At the DD-PBE0 level, a neutral Se vacancy defect (site 1 of 2) in monoclinic Cd8S3Se3Te2 (Pm) (32 atoms per supercell) shows a theoretical largest gap near EF of 1.903 eV and a theoretical E_gap (HOMO-LUMO) of 1.903 eV.
At the DFT (r2SCAN) level, a neutral Pt vacancy defect in tetragonal PtMg2BaSi (I4mm) (25 atoms per supercell) (remark: doubtful: the average over energy may be far from the value at the Fermi level itself, and can even change the other way) shows a density of states N(E) averaged over approximately EF ± 0.4 eV of 0.392 states/eV per atom.
According to DFT (PBEsol), F incorporated on the O sublattice in rhombohedral IrLaBa2O6 (R-3) (1 out of 18) has a substitutional energy of -1.1 eV.
At the r2SCAN+D3(BJ) level, a (110)-oriented surface of cubic InCuRhZr (F-43m) (6.8-Å-thick slab) shows a density of states N(E) averaged over approximately EF ± 0.2 eV of 0.622 states/eV per atom.
According to DFT-LDA, a neutral Mo vacancy defect (next to 6 C) in hexagonal Mo3NbC2N2 (P-6m2) (32-atom cell, chemical potentials of the pure elements) (remark: doubtful: it includes the strain energy of another functional's geometry) has a formation enthalpy of 6.8 eV.
According to r2SCAN+rVV10, orthorhombic MnCuCs2I3Cl3 (Fmm2) has a hole eff. mass (directional harmonic avg.) of 0.705 m_0 and a largest single-site spin moment (m_max) of 4.251 μ_B.
According to DFT-LDA, orthorhombic AlNi2TaTiSi3 (Pmm2) has an E_form of -0.5 eV atom⁻¹.
At the DFT (r2SCAN) level, tetragonal Cu3AuCa2Ge4 (P-4m2) shows a density of states N(E) averaged over approximately EF ± 0.4 eV of 0.362 states/eV per atom.